* Ru12YB6 (R-3m): r2SCAN+SOC energy of formation -0.25 eV per atom
* Co2CaSi2 (I4/mmm): RPA@r2SCAN energy of formation -0.49 eV per atom
* Hg2Cd5Te7 (R3m): PET-OMat-S (machine-learned potential) energy of formation -0.37 eV per atom
* Ni4ZnGaN2 (P-6m2): MS0 (remark: doubtful: it includes the strain energy of another functional's geometry) energy of formation 0.17 eV per atom
* Ni5ZrSc4 (P4/mmm): r²SCAN energy of formation -0.46 eV per atom
* Au4CdAs2 (R-3m): PET-OMAD-S (machine-learned potential) energy of formation 0.15 eV per atom
* Ga2Mn7O6 (C2/m): optPBE-vdW (remark: doubtful: it includes the strain energy of another functional's geometry) energy of formation -1.19 eV per atom
* CoPdHf (I4mm): PBEsol energy of formation -0.37 eV per atom
* Mo3V3Ge2 (Pmm2): PBEsol energy of formation -0.36 eV per atom
* Au4Mo (C2/m): PBEsol energy of formation 0.24 eV per atom
* LiGe2P3 (Imm2): PET-OMAD-S (machine-learned potential) energy of formation -0.16 eV per atom
* ZnSr4 (I4/mmm): PET-OMAD-S (machine-learned potential) energy of formation -0.05 eV per atom